Calculated properties

r2SCAN run on amorphous mixed oxide of indium, gallium and zinc in the atomic proportions 2:1:2, Zn atom (with a share of the trapped electrons; neighbours O at 1.94, 2.00 and 2.04 Å; nearest metal Zn at 2.46 Å; 4.22 Å from the defect) at interstitial H (charge -1; as a hydroxyl; nearest metals Ga at 2.4 Å, Zn at 2.4 Å, Zn at 2.6 Å, Zn at 2.7 Å and Zn at 2.9 Å) (remark: such values missed their lab check; a learned potential made the glass; metals trap two of the electrons, and in HSE06 such forms are almost never as stable as charge +1; includes a lasting rearrangement of the glass) finished: C_Q(⁶⁷Zn) = -14.1 MHz, EFG tensor asymmetry = 0.73
r2SCAN+rVV10 run on one Ru atom on free-standing monolayer graphene with a single C vacancy at 6% biaxial stretching, transition state for permeation through the layer (remark: the spin state depends on the k-mesh) finished: atomic moment of ruthenium by Hirshfeld analysis = 0.98 μB, total magnetization = 1.04 μB
ωB97M(2)//PBE0-D3(BJ) run on gas-phase reaction MoI4 + SiH4 → MoHI3 + SiH3I (remark: not checked against measurements; oxidative addition wasn't searched) finished: ΔH‡ (298 K), one step, relative to separated reactants = 89.0 kJ mol⁻¹
LAK on r2SCAN geometries run on amorphous mixed oxide of indium, gallium and zinc in the atomic proportions 4:1:1, O atom (bonded to 1 In, 1 Ga and 1 Zn; 3.52 Å from the defect) at interstitial H (charge -1; as a hydroxyl; nearest metals Ga at 2.5 Å, Zn at 2.7 Å, In at 2.7 Å, Zn at 3.1 Å and In at 3.2 Å) (remark: such values missed their lab check; a learned potential made the glass; it may ionize in a larger cell; metals trap two of the electrons, and in HSE06 such forms are almost never as stable as charge +1) finished: oxygen-17 quadrupolar coupling C_Q = 3.76 MHz
transition-state theory on rev-vdW-DF2//r2SCAN+rVV10 run on non-crystalline Al2O3 with 7.2 surface OH groups per square nanometer, reaction [C4H10O3P]* + Mo(PhEt)2 → [C4H10O3P]Mo(PhEt)* + PhEt (Mo(PhEt)2 = bis(ethylbenzene)molybdenum) at a full inhibitor layer of butylphosphonic acid (bound by BuPO3H2 + OH* → PC4H10O3* + H2O; 5.4 per nm²), less one molecule per cell,, 1.11 nm² periodic slab, gas held at 10 Pa (remark: not checked against measurements; from a constrained structure, not a true saddle; one patch of a glass that a learned potential made; the products lie above the transition state; the reference layer relaxed to a lower form; the slab has a lower form; with estimated vibrations) finished: log10 γ (γ = reaction probability per collision) at 250 °C = -24.8
r2SCAN+rVV10//rev-vdW-DF2 run on CH2CHCH2 on the Al/Co-terminated (110) surface of CoAl (remark: the same calculation in rev-vdW-DF2 missed its lab check; the slab's lower magnetic state isn't used) finished: formation energy ΔE_f with respect to gaseous CH4 and H2 = 2.15 eV
ωB97M-V//ωB97X-D3(BJ) run on the gas-phase dissociative electron attachment e⁻ + RhCl(PF3) → Rh(PF3) + Cl⁻ (remark: not checked against measurements; a ground state's spin is unsure) finished: thermochemical reaction threshold ΔE(0 K) = -0.49 eV
r2SCAN run on regular Zr-O bonding site near the all-amorphous interface of ZrO2 on SiO2, 2.1 Å into the amorphous ZrO2 from interface 1, total charge 0, reaction: Zr-O + H2O → Zr-OH + H-O (remark: one path at one site in one model; the bonds that change differ from those named; an end point may not be fully relaxed; may include a change elsewhere in the stack; more than one step, with one saddle converged; the path dips below its end; not checked against measurements) finished: reverse activation energy = 0.49 eV
ωB97M-V//PBE0-D3(BJ) run on gas-phase reaction Sn(NHtBu)4 → Sn(NH2)(NHtBu)3 + Me2C=CH2 (remark: not checked against measurements) finished: one-step activation enthalpy at 298 K = 266.0 kJ mol⁻¹, ΔG^‡ for one step at 298 K, 1 bar = 268 kJ mol⁻¹, ΔG^‡ for one step at 500 K, 1 bar = 270 kJ mol⁻¹, ΔG^‡ for one step at 700 K, 1 bar = 272 kJ mol⁻¹
r2SCAN run on amorphous mixed oxide of indium, gallium and zinc in the atomic proportions 1:3:2, O vacancy (charge +1; the missing O was bonded to 3 Ga; nearest metals Ga at 1.7 Å, Ga at 1.9 Å, Ga at 2.2 Å, Ga at 3.4 Å and Ga at 3.5 Å) (remark: not checked against measurements; a learned potential made the glass; this form is never the stable one in HSE06) finished: rms width of the whole ESR spectrum from In, Ga and H hyperfine coupling = 60.5 mT, rms width of the whole ESR spectrum from In, Ga and H hyperfine coupling with the dominant nucleus omitted = 14.8 mT, effective fraction of the ~170-atom cell over which the spin is delocalised (participation ratio) = 0.042
CCSD(T)//PBE0-D3(BJ) run on gas-phase reaction WCl5(SH) → WCl5 + SH (remark: not checked against measurements; spin-orbit coupling is treated only roughly) finished: BDE at 298 K = 137.0 kJ mol⁻¹
r2SCAN run on additional magnesium atom in the amorphous MgSiO3 matrix, charge state 0, averaged over the lowest-energy site in each cell (remark: not checked against measurements; a learned potential made the glass) finished: heat of solution relative to bulk Mg = -0.39 eV, E_sol (ref. free Mg atom) = -2.10 eV
harmonic transition-state theory on optB88-vdW//rev-vdW-DF2 run on splitting of chemisorbed SiHI into adsorbed SiH and an iodine adatom on Si-terminated WSi2(112) with the tetragonal structure (remark: the same calculation in rev-vdW-DF2 missed its lab check on barriers; no saddle was found on the path) finished: log10 of the rate constant of the forward reaction in s⁻¹ at 200 °C = 11.9, log10 of the rate constant of the forward reaction in s⁻¹ at 300 °C = 12.2, log10 of the rate constant of the forward reaction in s⁻¹ at 400 °C = 12.4, log10 of the reverse rate constant in s⁻¹ at 300 °C, per site at unit coverages = 9.5
PBEsol run on Al adatom on Al-terminated D023 Al3Zr(112), non-reconstructed surface, lowest-γ termination (remark: the same calculation in r2SCAN missed its lab check on pure metals' adatoms) finished: migration barrier along [-110] = 0.29 eV, activation energy for diffusion along [-110] (formation + migration), stoichiometric crystal at 300 °C = 0.81 eV, barrier height for diffusion in the [-110] direction (lowest metastable state on the path taken as zero) = 0.29 eV, migration barrier perpendicular to [-110] = 1.18 eV, E_a of diffusion ⊥ [-110], formation energy included, stoichiometric crystal at 300 °C = 1.71 eV
RPBE ΔSCF on r2SCAN+rVV10 geometries run on bare RuAl(110), O atom (bonded to C, and to Ru of the surface; one of 4 alike) of intact adsorbed Cr(CO)6, coverage 1.00 per nm² (remark: not checked against measurements; at best metastable, as a reacted form is lower) finished: ΔBE(O 1s) vs. O bonded to C in Cr(CO)6(g) (adsorbate-free surface work function Φ added) = -4.21 eV
HSE06 run on zinc-blende ZnTe, Si(Te) defect finished: nearest-neighbour Si–Zn distance, charge state 0 = 2.36 Å, off-center distance of the Si dopant, charge state 0 = 0.22 Å, nearest-neighbour Si–Zn distance, charge state -1 = 2.34 Å, off-center distance of the Si dopant, charge state -1 = 0.09 Å, nearest-neighbour Si–Zn distance, charge state -2 = 2.32 Å, off-center distance of the Si dopant, charge state -2 = 0.03 Å